{"formula": "3C-SiC:VV⁰ (back atom: Sn) at ε = (−2, +0.2, −2)%", "xc": "r2SCAN hyperfine tensor", "dipolar coupling b of ¹³C at C1 [MHz]": 19.5}